First-principles data

tetragonal MgCu2SiS4 (No. 121) by LDA → incompressibility 92 GPa
cubic Fe3In (No. 225) by WC → mean atomic volume 13.2 Å³ per atom